{"formula": "Co₃Pd₁₂ScTi₄", "sg": "R3m", "xc": "DFT (r2SCAN)", "formation energy [eV atom⁻¹]": -0.6}
{"formula": "CNb₃Ti₂", "sg": "C2", "xc": "DFT (r2SCAN)", "formation energy [eV atom⁻¹]": -0.3}
{"formula": "copper(II) oxide (CuO)", "sg": "P4₂/m", "xc": "r2SCAN+U", "formation energy [eV atom⁻¹]": -0.8, "experiment": "CuO (tenorite, C2/c): formation enthalpy -157.3 kJ/mol (298 K)"}
{"formula": "LaO₅W", "sg": "P2₁/c", "xc": "r2SCAN+rVV10", "formation energy [eV atom⁻¹]": -2.8}
{"formula": "AuScO", "sg": "P-1", "xc": "DFT (r2SCAN)", "formation energy [eV atom⁻¹]": -2.4}
{"formula": "N₂OTi₂", "sg": "C2/m", "xc": "r2SCANh", "formation energy [eV atom⁻¹]": -2.2}
{"formula": "Hf2Zr2Mn3", "sg": "P6/mmm", "xc": "DFT (r2SCAN)", "formation energy [eV atom⁻¹]": -0.1}
{"formula": "C₄Co", "sg": "P-3m1", "xc": "r2SCAN+rVV10", "formation energy [eV atom⁻¹]": 0.0}
{"formula": "MoO₃V", "sg": "R-3", "xc": "r2SCAN+U", "formation energy [eV atom⁻¹]": -2.2}
{"formula": "AlBHfO₅", "sg": "C2/c", "xc": "DFT (r2SCAN)", "formation energy [eV atom⁻¹]": -3.2}
{"formula": "O₃Pb₂Ti", "sg": "P-3", "xc": "r2SCAN+U+rVV10", "formation energy [eV atom⁻¹]": -2.0}
{"formula": "Bi₂IrTe₆V", "sg": "R-3m", "xc": "r2SCAN+rVV10", "formation energy [eV atom⁻¹]": -0.3}
{"formula": "In₃LuO₆", "sg": "P2₁/c", "case": "no spin", "xc": "DFT (r2SCAN)", "formation energy [eV atom⁻¹]": -2.3}
{"formula": "Fe₂Ga₃Ge₂Zn", "sg": "P2₁/c", "xc": "DFT (r2SCAN)", "formation energy [eV atom⁻¹]": 0.0}
{"formula": "BaCu₃PSe₅", "sg": "P1", "xc": "DFT (r2SCAN)", "formation energy [eV atom⁻¹]": -0.6}
{"formula": "N₅SrVZr₂", "sg": "P2₁/m", "xc": "DFT (r2SCAN)", "formation energy [eV atom⁻¹]": -1.5}
{"formula": "AgBHf₂O₆", "sg": "P2₁/m", "xc": "DFT (r2SCAN)", "formation energy [eV atom⁻¹]": -2.7}
{"formula": "MnO₅ScTi", "sg": "Pbca", "xc": "r2SCAN+U", "formation energy [eV atom⁻¹]": -3.1}
{"formula": "monoclinic zinc tungsten oxide", "xc": "r2SCANh", "formation energy [eV atom⁻¹]": -2.1, "experiment": "formation enthalpy -293 kcal/mol (298 K)"}
{"formula": "W2MoN5", "sg": "Cmcm", "xc": "DFT (r2SCAN)", "formation energy [eV atom⁻¹]": -0.3}
{"formula": "NNb₄P₃", "sg": "P6₃/mmc", "xc": "r2SCAN+rVV10", "formation energy [eV atom⁻¹]": -1.1}
{"formula": "AsIn₂N", "sg": "I4/mcm", "xc": "r2SCAN+rVV10", "formation energy [eV atom⁻¹]": 0.0}
{"formula": "Fe₈PdRh₃", "sg": "P4/nmm", "xc": "DFT (r2SCAN)", "formation energy [eV atom⁻¹]": -0.2}
{"formula": "As₄Tc", "sg": "P-1", "xc": "hybrid DFT (HSE06)", "formation energy [eV atom⁻¹]": -0.2}